compound  system  theory  remark  result
dangling bond on a Ga atom back-bonded to two As and one O, near the interface between Al2O3 and GaAs(001) terminated by Ga  0.5 Å into the GaAs from interface 2, the lower cation-terminated (001) face of GaAs against Al2O3, total charge 0, reaction: among the atoms of Ga• + HCl, a step that breaks Ga-As, O-Al, O-Al and O-H and forms Ga-H, Al-O and O-Al  HSE06  one path at one site in one model; an end point may not be fully relaxed; may include a change elsewhere in the stack; the path dips below its end; not checked against measurements  energy change from the isolated neutral dangling bond and gaseous HCl to the final state 0.13 eV
ethylenediamine-mediated aqueous-phase reaction of H2O with the silicon cluster model Si(OH)3-SiH3 that breaks the Si–Si bond  associative pathway, 3 additional explicit waters, etchant concentration 1 mol/L  PBE0-D3(BJ)/SMD//B3LYP-D4  this method missed its lab check  ΔG‡ of TS4 (H transfer) measured from the separated reactants at 25 °C 3.6 kJ mol⁻¹; relative Gibbs energy of the post-reaction complex (25 °C, separated reactants as zero) -97.3 kJ mol⁻¹
an isolated pair of neutral Ni and Y atoms  lowest electronic state found, relative to the separate atoms  scalar-relativistic PBE0  not checked against measurements  potential energy of interaction with the atoms 0.25 Å apart 11056.2 eV; potential energy of interaction with the atoms 0.3 Å apart 7192.9 eV; potential energy of interaction with the atoms 0.35 Å apart 4785.0 eV; potential energy of interaction with the atoms 0.4 Å apart 3335.1 eV; potential energy of interaction with the atoms 0.45 Å apart 2385.7 eV; potential energy of interaction with the atoms 0.5 Å apart 1736.7 eV
N2O/Ge(100) adsorption system, bare p(2×2) substrate with buckled dimers  coverage 0.78 per nm², reacted: split into N2 (unbound) and O (on Ge), 1 N-O bond opened  rev-vdW-DF2//r²SCAN+rVV10  the same calculation in r2SCAN+rVV10 missed its lab check; other products may be lower  reaction energy for chemisorption from the gas, with reaction at the surface (negative = exothermic) -2.88 eV